PBEsol run on Mg3RuPd2In3 [P-62m] finished: volume = 18.2 Å³ per atom